When a neutral Sn-on-S antisite (site 1 of 2) in Sn2SSe3 in P3m1 (36-atom cell) is calculated with RS-DDH, the calculated maximum gap around the Fermi energy is 0.422 eV and the calculated HOMO-LUMO energy gap ΔE_HL is 0.059 eV.
We ran r2SCAN on a (110) film of MgCu5 (about 10 Å thick ({311} on the underlying cubic axes)) and found that its calculated band gap E_g is 0.00 eV.
When the Ga1 In1 N2(100) surface in Pmc21, #26 (t_film = 8.3 Å) is calculated with HSE06, the specific surface energy is 1.57 J/m2.
We ran r2SCAN on the Cd3 Hg1 S2 Se2(11-20) surface in R3m, #160 (t_film = 4.2 Å) and found that its specific surface energy is 0.29 J/m2.